Within r2SCAN, Sn substituting for Sb in Sr2Ti2Sb2OF2 [I4/mmm] (1 in 8) is found to have an energy of substitution of 1.0 eV.
Within r2SCAN, As incorporated on the Te sublattice (AsTe) (site 4 of 6) in Zn7SeTe6 [R3m, #160] (1/18 substitution) is found to have a lattice parameter a of 4.262 Å, a length of lattice vector c of 73.00 Å, a mean dopant-site bond length (CN = 4) of 2.409 Å and a change in average atomic volume of -1.344 %.
Within HSEsol, the (10-11) surface of Ti2Ta [P6/mmm] (6.8 Å film) (remark: doubtful: a label or description may not fit the structure that was computed) is found to have a workfunction of 4.6 eV.
a (010)-oriented Pd5Ag surface [Cmmm, #65] (17.6 Å thin film) was studied in rev-vdW-DF2 (remark: doubtful), where its density of states N(E) averaged over approximately EF ± 0.2 eV equals 1.468 states/eV per atom.
The (11-20) surface of Pt3CuAl6 [P3m1] (6.3 Å film) was studied in HSE06, where its theoretical bandgap equals 0.0 eV.
CrCo4 [I4/m, #87] was studied in r2SCAN (remark: doubtful), where its density of states N(E) averaged over approximately EF ± 0.2 eV equals 1.026 states/eV per atom, its near-EF spin polarization equals -60.24 % and its max. atomic spin moment ms equals 2.568 μB.
Ti incorporated on the Si sublattice (TiSi) in TaSi2 [P3212, #153] (1/18 substitution) was studied in OFR2, where its density of states N(E) averaged over approximately EF ± 0.4 eV equals 0.328 states/eV per atom.
A neutral O vacancy defect (VO) (site 8 of 12) in CdGa5Al5O16 [Cm, #8] (supercell size: 27 atoms, reference: pure elements) was studied in PBEsol, where its ΔEf equals 5.1 eV.
Zr incorporated on the Ca sublattice (ZrCa) in CaFePN [P4/nmm, #129] (1/8 substitution) was studied in HSE06, where its density of states N(E) averaged over approximately EF ± 0.4 eV equals 0.188 states/eV per atom.
Within LDA, a neutral As vacancy defect (VAs) in ordered AlP0.75As0.25 [Amm2, #38] (32 atoms/cell) is found to have a theoretical widest DOS gap near the Fermi level EF of 0.834 eV.
Within r²SCAN+rVV10, a neutral Ni-on-Rh antisite defect (NiRh) in TiRh2Ni [P4/mmm, #123] (32 atoms/cell) is found to have a density of states N(E) averaged over approximately EF ± 0.4 eV of 0.833 states/eV per atom.
Within HSE06, CoSBr [C2/m] is found to have a theoretical min. direct gap of 1.992 eV.
Within HSE12s+SOC, a (100)-oriented Tl4InBr5 surface [I4/m, #87] (20.7 Å thin film) is found to have a conduction band minimum below the vacuum level of 3.0 eV.
a (010)-oriented Au2GaTe3 surface [Cc, #9] (19.7 Å thin film) was studied in r2SCAN, where its density of states N(E) averaged over approximately EF ± 0.2 eV equals 0.447 states/eV per atom.
Within HSE06, Na2MoCl2F4 [C2/m] is found to have a net spin moment of 0.2 μB per atom.
A neutral N vacancy defect (VN) (next to 4 Sc) in CaSc2SiN4 [Cmcm, #63] (supercell size: 48 atoms, reference: pure elements) was studied in MACE-MPA-0 (machine-learned potential), where its ΔEf equals 3.8 eV.
Within PBEsol, a (11-20)-oriented CsNdS2 surface [R-3m, #166] (6.3 Å thin film) is found to have a surface energy of 0.6 J/m2.
A neutral Sc vacancy defect (VSc) in a sheet of ScBiTe3 (35 atoms/cell) was studied in PBEsol (remark: doubtful: the moment doesn't fit the electron count, so bands are partly filled on this k-mesh), where its total magnetic moment per cell equals 2 μB and its max. atomic spin moment ms equals 0.263 μB.
The (11-20) surface of InGa3PAs3 [R3m] (10.1 Å film) was studied in PBEsol, where its conduction band minimum below the vacuum level equals 4.2 eV.
A neutral Mg vacancy defect (VMg) (8-fold site) in MgCuAs [Pnma, #62] (supercell size: 48 atoms, reference: pure elements) was studied in HSE06 (remark: doubtful: it includes the strain energy of another functional's geometry), where its ΔEf equals 1.6 eV.
A (10-10) thin film of LaNi2Ga (film thickness ~11 Å, plane indexed on the ordered lattice) was studied in PBEsol (remark: doubtful), where its density of states N(E) averaged over approximately EF ± 0.2 eV equals 0.730 states/eV per atom.
Ti3Fe5RuGe3 [Imm2, #44] was studied in PET-OMat-S+D3(BJ) (machine-learned potential), where its GH equals 134.1 GPa, its Young's modulus (Voigt–Reuss–Hill average) equals 335.2 GPa, its Γ-point frequency of the computational cell's topmost phonon branch equals 330.6 1/cm, its polycrystalline Poisson's ratio ν (Hill average) equals 0.250, its longitudinal acoustic velocity (polycrystalline average) equals 6.870 km s⁻¹ and its speed of sound (shear waves, polycrystal) equals 3.967 km s⁻¹.
Within HSE06, Mn incorporated on the Mo sublattice (MnMo) in Mo2C [P-31m, #162] (1/18 substitution) is found to have a density of states N(E) averaged over approximately EF ± 0.4 eV of 0.431 states/eV per atom, a near-EF spin polarization of 1.66 %, a total magnetic moment per cell of 4.2 μB and a max. atomic spin moment ms of 3.774 μB.
Ru2Co2Cu4Al7Cd [Imm2] (middle pair) was studied in PBEsol, where its density of states N(E) averaged over approximately EF ± 0.4 eV equals 0.344 states/eV per atom.
Within optB88-vdW, Cu substituting for Rh in Ti5Rh3 [Im-3m] (1 in 12) is found to have a density of states N(E) averaged over approximately EF ± 0.4 eV of 1.103 states/eV per atom.
Within r²SCAN-L, Sr incorporated on the La sublattice (SrLa) (next to 3 Rh) in La8Rh3Co [R-3m, #166] (1/16 substitution) (remark: doubtful: it includes the strain energy of another functional's geometry) is found to have an energy of substitution of 0.5 eV.
Within PBEsol+D3(BJ), CaSnS2 [P4/mmm, #123] is found to have a c44 of 16.54 GPa, a polycrystalline Poisson's ratio ν (Hill average) of 0.279, a longitudinal acoustic velocity (polycrystalline average) of 5.245 km s⁻¹, a speed of sound (shear waves, polycrystal) of 2.906 km s⁻¹ and a Debye temperature ΘD from the average sound velocity of 341.2 K.
Within r2SCAN, a neutral O vacancy (3-fold site) in PdAgO2 [C2/m] (24-atom cell, from the pure elements) is found to have a ΔEf of 2.1 eV.
Within PET-MAD-S 1.6 (machine-learned potential), ordered In2S1.5Se1.5 [C2, #5] is found to have a V/N of 24 Å³ per atom.
The (100) surface of Cs2SbOF5 [I4mm] (6.3 Å film) was studied in r2SCAN, where its theoretical min. direct gap equals 4.166 eV.
Within HSE03, a (10-10)-oriented RbK2I3 surface [P-3m1, #164] (13.1 Å thin film) is found to have a conduction band minimum below the vacuum level of 1.9 eV.
Within r2SCAN, Sr4Mg3Zn2 [C2/m, #12] is found to have an enthalpy of formation of -0.1 eV/atom.